{"formula": "SrNiHfS3", "sg": "P21/m, monoclinic", "xc": "r²SCAN", "shear modulus [GPa]": 40.6, "elastic modulus [GPa]": 104, "negative ratio of transverse to axial strain": 0.28, "theoretical density [g/cm^3]": 5.82, "bulk modulus (K) [GPa]": 75.7, "A^U": 0.86}